{"formula": "rhombohedral FeTeBr", "sg": "R3m, #160", "xc": "r2SCAN+rVV10", "remark": "not the ground state; doubtful: it relaxed to a cell whose proportions differ from the given one's by over 8%", "magnetic moment [μB per atom]": 1.24}